Calculated properties

| Crystal | System | Method | Remark | (+3/+1) charge transition level above the VBM of orthorhombic Hf0.5Zr0.5O2 [eV] |
|---|---|---|---|---|
| an O vacancy with added H near the interface of orthorhombic Hf0.5Zr0.5O2(100) on amorphous SiO2 | 0.3 Å into the orthorhombic Hf0.5Zr0.5O2 from interface 1 | TASK | one site in one model; the passivant doesn't stay bonded at the defect; includes a wider rearrangement of the stack; its depth differs with its charge; the same calculation in HSE06 missed its lab check | 2.96 |